1. Ba2Sn3PbO6 (P1, triclinic): BEEF-vdW hole effective mass (harmonic mean over directions) 1.058 m_e, alloy formation enthalpy from the C2/c parent compounds BaSn2O3 and BaPb2O3 -5.116 meV per atom
2. SrNaN (Cmcm, orthorhombic): PBEsol (remark: without LO-TO splitting) highest optical phonon frequency at Γ 320 1/cm
3. Ag2Au2SeS (Pm, monoclinic): LDA (remark: doubtful: it includes the strain energy of another functional's geometry) alloy formation enthalpy from the P21/m parent compounds AgAuS and AgAuSe 5.125 meV per atom
4. RbCl2F (P4/mmm): LDA (VWN) (remark: doubtful) hole effective mass (harmonic mean over directions) 2.550 m_e
5. Ir2NiGa (P4/mmm, tetragonal): HSE06 DOS near EF (about ±0.2 eV) 0.527 states/eV per atom, mean Fermi speed 4.514 10⁵ m/s, Voigt–Reuss–Hill shear modulus 102.1 GPa, polycrystalline Young's modulus (Hill) 273.1 GPa, elastic stiffness constant C11 473.7 GPa, elastic stiffness constant C12 114.7 GPa
6. MnZn3Te4 (P-42m, tetragonal): HSE06 largest on-site spin moment 4.603 Bohr magnetons
7. Al4GaN5 (Immm): LDA hole effective mass (harmonic mean over directions) 0.676 m_e
8. BaSrH3I (C2/m, monoclinic): optB88-vdW calculated lowest direct band-gap energy E_dir 2.434 eV
9. ZrNi2Cu (I-4m2, tetragonal): EAM (force field) compression modulus 122 GPa
10. HgZn5Se6 (P3m1, trigonal): PET-MAD-S 1.6+D3(BJ) (machine-learned potential) Voigt–Reuss–Hill shear modulus 24.94 GPa, polycrystalline Young's modulus (Hill) 65.72 GPa, elastic stiffness constant C11 92.42 GPa, elastic stiffness constant C12 44.22 GPa, elastic stiffness constant C13 38.61 GPa, elastic stiffness constant C33 113.9 GPa
11. Pd6CuAg2Zn3 (P-1, triclinic): PBEsol formation energy per atom -0.25 eV per atom
12. LiAgGa2Se3Te (P1): r2SCAN static dielectric constant κ 9.6
13. A15 V3Pd: PBEsol lowest q = 0 optical phonon frequency ν_opt (minus sign if imaginary) 92.30 1/cm
14. BAlAs2 (Pmm2), -3% biaxial strain in the (001) plane: r2SCAN+D3(BJ) calculated band gap 0.42 eV
15. Zn3In (R-3m, rhombohedral): HSE06 (remark: doubtful: it includes the strain energy of another functional's geometry) formation energy per atom 0.11 eV per atom
16. RbAgH3 (I4/mmm, tetragonal): PET-OMat-S (machine-learned potential) compression modulus 12 GPa
17. Sc2AlN3 (Pmmm, orthorhombic): PBEsol crystallographic density Dx 4.248 g/cm3, average nearest-neighbor distance ⟨dNN⟩ 2.146 Å, a 3.071 Å, b-axis lattice constant 4.393 Å, cell length c 9.210 Å, mean Al-site bond distance (CN = 6) 2.152 Å
18. YPtAuAg (I-4m2, tetragonal), uniaxial [001] strain of +0.5%: HSE06 DOS near EF (about ±0.2 eV) 0.309 states/eV per atom, mean Fermi speed 6.812 10⁵ m/s, strain-induced change in total energy 0.186 meV per atom, σ (uniaxial, tension positive) 0.667 GPa
19. Tl2ZnGeS4 (I-42m): SCAN+rVV10 formation energy per atom -0.59 eV per atom
20. ScMnFe4 (F-43m, cubic): MACE-MPA-0 (machine-learned potential) compression modulus 128 GPa
21. ilmenite LN: HSE06 calculated lowest direct band-gap energy E_dir 5.617 eV [observed: LiNbO3 (R3c): smallest direct gap = 3.9 eV (single crystal, 298 K, direct transition)]
22. Mg2Zn4Se5Te (P3m1, trigonal): PBEsol calculated lowest direct band-gap energy E_dir 0.657 eV
23. AlInSbBi (Pmm2, orthorhombic): vdW-DF2 cell volume per atom 37.9 A^3/atom
24. LaGaIn2O6 (R-3, rhombohedral): LDA lowest q = 0 optical phonon frequency ν_opt (minus sign if imaginary) 105.2 1/cm
25. Ta2Cr (P4/nmm, tetragonal): GAM lowest q = 0 optical phonon frequency ν_opt (minus sign if imaginary) 77.52 1/cm
26. TiGeS2Se2 (P-3m1): rVV10 formation energy per atom -0.74 eV per atom
27. CaBiS2Br (C2/m, monoclinic), ε_biax = +1% in the (010) plane: r2SCAN strain-induced change in total energy 1.010 meV per atom, average in-plane stress (σxx + σyy)/2 (tensile > 0) 0.573 GPa
28. Y3SbTe2 (P-3m1, trigonal): SCAN cell volume per atom 29.3 A^3/atom
29. SrCaF4 (I41/amd): r2SCANh cell volume per atom 14.7 A^3/atom
30. AuAlSe2 (P42/m): PET-OMAD-S (machine-learned potential) (remark: without LO-TO splitting) highest optical phonon frequency at Γ 411 1/cm
31. CaTi2N3 (Immm, orthorhombic): HSE06 Debye temperature ΘD from the average sound velocity 736.0 K
32. NaRuF6 (R-3, rhombohedral), ε_biax = -0.5% in the (0001) plane: HSE06 (remark: doubtful: it relaxed to a cell whose proportions differ from the given one's by over 8%) largest on-site spin moment 1.895 Bohr magnetons, strain-induced change in total energy 0.018 meV per atom, average in-plane stress (σxx + σyy)/2 (tensile > 0) -0.036 GPa